First-principles data

r2SCAN+rVV10 gives Tl3VSe4 [I-43m] a volume of 28.9 Å³ per atom.

r²SCAN predicts that TaCuF6 [R-3] has a volume of 14.0 Å³ per atom.

r²SCAN predicts that CuLa2P2O [C2/m] has a volume of 20.2 Å³ per atom.

r²SCAN gives MgBaAsF [P4/nmm] a volume of 23.2 Å³ per atom.

r²SCAN gives CsZn2(BO3)Cl2 [R32] a volume of 23.1 Å³ per atom.

r2SCAN+rVV10 predicts that CaSr5S6 [C2/m] has a volume of 26.5 Å³ per atom.

r2SCAN+rVV10 gives MoSeS (molybdenum sulfide selenide) [P-6m2] a volume of 19.3 Å³ per atom.

r²SCAN gives ZrGe2O6 [C2/c] a volume of 14.2 Å³ per atom.

r²SCAN gives ordered Ga0.2Al0.8P [Imm2] a volume of 20.5 Å³ per atom.

r²SCAN predicts that MgBaB2O5 [P21/c] has a volume of 12.3 Å³ per atom.

r²SCAN predicts that CaNbF6 [C2/m] has a volume of 18.9 Å³ per atom.

r²SCAN predicts that Li4Ca(BO3)2 [Pnnm] has a volume of 9.9 Å³ per atom.

r²SCAN predicts that Ca2FeAlAsO3 [P4/nmm] has a volume of 13.4 Å³ per atom.

r2SCAN+rVV10 gives W3Se2S4 [P-6m2] a volume of 19.5 Å³ per atom.

r2SCAN+U+rVV10 gives PdMnO4 [C2/m] a volume of 10.9 Å³ per atom.

r²SCAN gives Ir2S3 (iridium sesquisulfide) [Pbcn] a volume of 15.8 Å³ per atom.